Computed values

* Mn2NiSb6 (P-31m, trigonal): DFT-r2SCAN Mn 3d partial density of states at the Fermi level per eV per Mn atom 0.40, Ni 3d partial density of states at the Fermi level per eV per Ni atom 0.45, Sb 5s partial density of states at the Fermi level per eV per Sb atom 0.039, Sb 5p partial density of states at the Fermi level per eV per Sb atom 0.36
* Na4Pd3RhO8 (C2/m, monoclinic): DFT-r2SCAN Pd 4d partial density of states at the Fermi level per eV per Pd atom 0.056, Rh 4d partial density of states at the Fermi level per eV per Rh atom 0.92, O 2p partial density of states at the Fermi level per eV per O atom 0.10
* Ca3Pt4Ga4 (I-43m, cubic): DFT-r2SCAN Ca 3d partial density of states at the Fermi level per eV per Ca atom 0.21, Pt 5d partial density of states at the Fermi level per eV per Pt atom 0.14, Ga 4s partial density of states at the Fermi level per eV per Ga atom 0.057, Ga 4p partial density of states at the Fermi level per eV per Ga atom 0.28
* La3Cu2Te7 (Ama2, orthorhombic): r2SCAN+rVV10 La 5d partial density of states at the Fermi level per eV per La atom 0.020, La 4f partial density of states at the Fermi level per eV per La atom 0.014, Cu 3d partial density of states at the Fermi level per eV per Cu atom 0.044, Te 5s partial density of states at the Fermi level per eV per Te atom 0.007, Te 5p partial density of states at the Fermi level per eV per Te atom 0.087
* La2RhPd3As4 (P-4m2, tetragonal): DFT-r2SCAN La 5d partial density of states at the Fermi level per eV per La atom 0.37, La 4f partial density of states at the Fermi level per eV per La atom 0.067, Rh 4d partial density of states at the Fermi level per eV per Rh atom 1.08, Pd 4d partial density of states at the Fermi level per eV per Pd atom 0.22, As 4s partial density of states at the Fermi level per eV per As atom 0.031, As 4p partial density of states at the Fermi level per eV per As atom 0.28
* Ca3Au4Bi (R-3m, rhombohedral): DFT-r2SCAN Ca 3d partial density of states at the Fermi level per eV per Ca atom 0.31, Au 5d partial density of states at the Fermi level per eV per Au atom 0.053, Bi 6s partial density of states at the Fermi level per eV per Bi atom 0.038, Bi 6p partial density of states at the Fermi level per eV per Bi atom 0.81
* Zr3Al (Pm-3m): DFT-r2SCAN Zr 4d partial density of states at the Fermi level per eV per Zr atom 0.75, Al 3p partial density of states at the Fermi level per eV per Al atom 0.20
* CaMg2CuAu4 (R-3m, rhombohedral): DFT-r2SCAN Ca 3d partial density of states at the Fermi level per eV per Ca atom 0.35, Cu 3d partial density of states at the Fermi level per eV per Cu atom 0.082, Au 5d partial density of states at the Fermi level per eV per Au atom 0.041
* Hf2ZrPt (P4/mmm): DFT-r2SCAN Hf 5d partial density of states at the Fermi level per eV per Hf atom 0.89, Zr 4d partial density of states at the Fermi level per eV per Zr atom 0.66, Pt 5d partial density of states at the Fermi level per eV per Pt atom 0.19
* Pd2TiIn (Fm-3m, cubic): DFT-r2SCAN Pd 4d partial density of states at the Fermi level per eV per Pd atom 0.39, Ti 3d partial density of states at the Fermi level per eV per Ti atom 1.93, In 5s partial density of states at the Fermi level per eV per In atom 0.031, In 5p partial density of states at the Fermi level per eV per In atom 0.43
* Sn5Te7 (C2/m, monoclinic): r2SCAN+rVV10 Sn 5s partial density of states at the Fermi level per eV per Sn atom 0.20, Sn 5p partial density of states at the Fermi level per eV per Sn atom 0.060, Te 5s partial density of states at the Fermi level per eV per Te atom 0.008, Te 5p partial density of states at the Fermi level per eV per Te atom 0.41
* SrLaAu4 (Immm, orthorhombic): DFT-r2SCAN Sr 4d partial density of states at the Fermi level per eV per Sr atom 0.56, La 5d partial density of states at the Fermi level per eV per La atom 1.40, La 4f partial density of states at the Fermi level per eV per La atom 0.16, Au 5d partial density of states at the Fermi level per eV per Au atom 0.055
* Fe3Ir2Pt (P4/mmm, tetragonal): DFT-r2SCAN Fe 3d partial density of states at the Fermi level per eV per Fe atom 0.54, Ir 5d partial density of states at the Fermi level per eV per Ir atom 0.45, Pt 5d partial density of states at the Fermi level per eV per Pt atom 0.25
* CoPd2Te6 (P-31m, trigonal): r2SCAN+rVV10 Co 3d partial density of states at the Fermi level per eV per Co atom 0.33, Pd 4d partial density of states at the Fermi level per eV per Pd atom 0.21, Te 5s partial density of states at the Fermi level per eV per Te atom 0.023, Te 5p partial density of states at the Fermi level per eV per Te atom 0.34
* LaZn3 (Cmcm): DFT-r2SCAN La 5d partial density of states at the Fermi level per eV per La atom 1.59, La 4f partial density of states at the Fermi level per eV per La atom 0.16, Zn 3d partial density of states at the Fermi level per eV per Zn atom 0.012
* Pt4Ag2Au5 (P-1): DFT-r2SCAN Pt 5d partial density of states at the Fermi level per eV per Pt atom 0.58, Ag 4d partial density of states at the Fermi level per eV per Ag atom 0.050, Au 5d partial density of states at the Fermi level per eV per Au atom 0.099
* HfNb2Si (Cmcm, orthorhombic): DFT-r2SCAN Hf 5d partial density of states at the Fermi level per eV per Hf atom 0.77, Nb 4d partial density of states at the Fermi level per eV per Nb atom 0.92, Si 3p partial density of states at the Fermi level per eV per Si atom 0.19
* CrCo2Zn2 (I4/mmm): DFT-r2SCAN Cr 3d partial density of states at the Fermi level per eV per Cr atom 0.84, Co 3d partial density of states at the Fermi level per eV per Co atom 0.38, Zn 3d partial density of states at the Fermi level per eV per Zn atom 0.010
* Ti2NbPtN (P4/mmm): DFT-r2SCAN Ti 3d partial density of states at the Fermi level per eV per Ti atom 0.83, Nb 4d partial density of states at the Fermi level per eV per Nb atom 0.67, Pt 5d partial density of states at the Fermi level per eV per Pt atom 0.30, N 2p partial density of states at the Fermi level per eV per N atom 0.035
* ScCo2Al (P4/mmm, tetragonal): DFT-r2SCAN Sc 3d partial density of states at the Fermi level per eV per Sc atom 0.31, Co 3d partial density of states at the Fermi level per eV per Co atom 0.47, Al 3p partial density of states at the Fermi level per eV per Al atom 0.21
* CuNi3Se8 (C2/m, monoclinic): DFT-r2SCAN Cu 3d partial density of states at the Fermi level per eV per Cu atom 0.26, Ni 3d partial density of states at the Fermi level per eV per Ni atom 0.47, Se 4p partial density of states at the Fermi level per eV per Se atom 0.41
* Cu6Zn6In (Immm, orthorhombic): DFT-r2SCAN Cu 3d partial density of states at the Fermi level per eV per Cu atom 0.054, Zn 3d partial density of states at the Fermi level per eV per Zn atom 0.005, In 5s partial density of states at the Fermi level per eV per In atom 0.036, In 5p partial density of states at the Fermi level per eV per In atom 0.35
* La3VN5 (I4/mcm, tetragonal): DFT-r2SCAN La 5d partial density of states at the Fermi level per eV per La atom 0.10, La 4f partial density of states at the Fermi level per eV per La atom 0.063, V 3d partial density of states at the Fermi level per eV per V atom 0.050, N 2p partial density of states at the Fermi level per eV per N atom 0.55
* Rh5CuIn4 (P4/mmm, tetragonal): DFT-r2SCAN Rh 4d partial density of states at the Fermi level per eV per Rh atom 0.59, Cu 3d partial density of states at the Fermi level per eV per Cu atom 0.30, In 5s partial density of states at the Fermi level per eV per In atom 0.011, In 5p partial density of states at the Fermi level per eV per In atom 0.11
* Ca3PdAu2Sn3 (P-62m): DFT-r2SCAN Ca 3d partial density of states at the Fermi level per eV per Ca atom 0.56, Pd 4d partial density of states at the Fermi level per eV per Pd atom 0.26, Au 5d partial density of states at the Fermi level per eV per Au atom 0.071, Sn 5s partial density of states at the Fermi level per eV per Sn atom 0.070, Sn 5p partial density of states at the Fermi level per eV per Sn atom 0.61
* SrAgAu (P-6m2, hexagonal): DFT-r2SCAN Sr 4d partial density of states at the Fermi level per eV per Sr atom 0.36, Ag 4d partial density of states at the Fermi level per eV per Ag atom 0.027, Au 5d partial density of states at the Fermi level per eV per Au atom 0.037
* BaSc2P2 (I4/mmm, tetragonal): r2SCAN+rVV10 Ba 5d partial density of states at the Fermi level per eV per Ba atom 0.29, Sc 3d partial density of states at the Fermi level per eV per Sc atom 0.71, P 3p partial density of states at the Fermi level per eV per P atom 0.044
* LaCoPO (P4/nmm): DFT-r2SCAN La 5d partial density of states at the Fermi level per eV per La atom 0.097, La 4f partial density of states at the Fermi level per eV per La atom 0.029, Co 3d partial density of states at the Fermi level per eV per Co atom 0.42, P 3p partial density of states at the Fermi level per eV per P atom 0.26, O 2p partial density of states at the Fermi level per eV per O atom 0.022
* Cr4Rh2Ir3 (C2/m, monoclinic): DFT-r2SCAN Cr 3d partial density of states at the Fermi level per eV per Cr atom 0.80, Rh 4d partial density of states at the Fermi level per eV per Rh atom 0.54, Ir 5d partial density of states at the Fermi level per eV per Ir atom 0.82
* Sr2Mg4Ge3Si (P-4m2): DFT-r2SCAN Sr 4d partial density of states at the Fermi level per eV per Sr atom 0.14, Ge 4s partial density of states at the Fermi level per eV per Ge atom 0.018, Ge 4p partial density of states at the Fermi level per eV per Ge atom 0.50, Si 3p partial density of states at the Fermi level per eV per Si atom 0.37
* Fe6Rh5Ir (Immm, orthorhombic): DFT-r2SCAN Fe 3d partial density of states at the Fermi level per eV per Fe atom 1.28, Rh 4d partial density of states at the Fermi level per eV per Rh atom 0.29, Ir 5d partial density of states at the Fermi level per eV per Ir atom 0.18
* MoMnGaC (P63mc, hexagonal): DFT-r2SCAN Mo 4d partial density of states at the Fermi level per eV per Mo atom 0.66, Mn 3d partial density of states at the Fermi level per eV per Mn atom 0.84, Ga 4s partial density of states at the Fermi level per eV per Ga atom 0.033, Ga 4p partial density of states at the Fermi level per eV per Ga atom 0.10, C 2p partial density of states at the Fermi level per eV per C atom 0.069